DFT results

Q: What does r²SCAN give for RaAuSeF (P4/nmm) (-1% biaxial strain in the (110) plane) (remark: without LO-TO splitting)?
A: The highest-frequency Γ mode without LO–TO splitting is 248 cm-1.

Task: estimate the PET-MAD-S 1.6 (machine-learned potential) result for MgPb2Zn2Se5 (I-4m2) (remark: without LO-TO splitting).
Answer: highest-frequency Γ mode without LO–TO splitting 312 cm-1

Task: estimate the vdW-DF-cx result for Hg2Ag3 (C2/m) (remark: without LO-TO splitting).
Answer: highest-frequency Γ mode without LO–TO splitting 159 cm-1

Q: What does PET-OMAD-S (machine-learned potential) give for Ca3AlN3 (P4/mmm) (remark: without LO-TO splitting)?
A: The highest-frequency Γ mode without LO–TO splitting is 985 cm-1.

Q: What does GGA-PBEsol give for NbCuNi6 (Cmmm) (-1% biaxial strain in the (001) plane) (remark: without LO-TO splitting)?
A: The highest-frequency Γ mode without LO–TO splitting is 290 cm-1.

Task: estimate the r²SCAN result for K2NiF4-type dicalcium silicate (+1% biaxial strain in the (100) plane) (remark: without LO-TO splitting).
Answer: highest-frequency Γ mode without LO–TO splitting 762 cm-1

Q: What does r2SCAN+D3(BJ) give for C5Sb4 (R3c) (remark: without LO-TO splitting)?
A: The highest-frequency Γ mode without LO–TO splitting is 1189 cm-1.

Q: What does MACE-MPA-0 (machine-learned potential) give for Ti4Mo3Ir (Pmmm) (remark: without LO-TO splitting)?
A: The highest-frequency Γ mode without LO–TO splitting is 232 cm-1.

Task: estimate the r²SCAN result for WAg5 (R32) (remark: without LO-TO splitting).
Answer: highest-frequency Γ mode without LO–TO splitting 172 cm-1

Task: estimate the r²SCAN result for ordered ZnS0.4Se0.2Te0.4 (R3m) (+1.5% uniaxial strain along [1-100]) (remark: without LO-TO splitting).
Answer: highest-frequency Γ mode without LO–TO splitting 326 cm-1

Q: What does PET-OMat-S (machine-learned potential) give for BaZnGe (P-6m2) (remark: without LO-TO splitting)?
A: The highest-frequency Γ mode without LO–TO splitting is 181 cm-1.

Task: estimate the MACE-MPA-0 (machine-learned potential) result for NiCu3 (Pm-3m) (remark: without LO-TO splitting).
Answer: highest-frequency Γ mode without LO–TO splitting 242 cm-1

Q: What does SevenNet-l3i5 (machine-learned potential) give for Rb3BrI2 (P-3m1) (remark: without LO-TO splitting)?
A: The highest-frequency Γ mode without LO–TO splitting is 91 cm-1.

Task: estimate the HSE result for vanadium monoselenide (P63/mmc) (+2% uniaxial strain along [0001], other dimensions held) (remark: not the ground state; without LO-TO splitting).
Answer: highest-frequency Γ mode without LO–TO splitting 252 cm-1

Task: estimate the GGA-PBEsol result for Zr3Sc3Ru2Pd4 (I4/mmm) (remark: without LO-TO splitting).
Answer: highest-frequency Γ mode without LO–TO splitting 261 cm-1

Task: estimate the r²SCAN result for BaMgS2O8 (R-3) (+2.4% biaxial strain in the (10-10) plane, other dimensions held) (remark: without LO-TO splitting).
Answer: highest-frequency Γ mode without LO–TO splitting 1155 cm-1